Calculated properties

Compound & System & Theory & Remark & Result \\
\hline
structurally distorted (100)-oriented cubic TaN with a bare surface & surface Ta atom (bonded to 5 N, and to F of the adsorbate; 0.5 Å below the adsorbate-free surface's top heavy atom) beside reacted CF (split into C (on N and Ta) and F (on Ta)), coverage 0.65 per nm² & RPBE ΔSCF on r2SCAN+rVV10 geometries & its lab check passed, but had no case like this; the thin slab distorts; the surface is metastable, as it has a lower form; the slab is probably too thin, so it may be 0.4 eV off; its calibration, in a metal, may not carry over; other products may be lower & binding energy of the Ta 4f7/2 photoemission line (zero at the Fermi level, calibrated using one measured line) 24.20 eV \\
Ta(110) (clean surface) & surface Ta atom (bonded to H and 10 Ta, and to O of the adsorbate; 0.1 Å above the adsorbate-free surface's top heavy atom) beside reacted iPrOH (split into C3H7O (on Ta) and H (on Ta)), coverage 0.81 per nm² & r2SCAN ΔSCF on r2SCAN+rVV10 geometries & other products may be lower & binding energy of the Ta 4f7/2 photoemission line (zero at the Fermi level, calibrated using one measured line) 22.25 eV; Ta 4f7/2 relative binding energy (substrate line set to zero) 0.69 eV; initial-state contribution to the substrate-referenced tantalum 4f7/2 binding-energy shift 0.76 eV; Ta 4f7/2 final-state shift vs. the substrate line -0.07 eV \\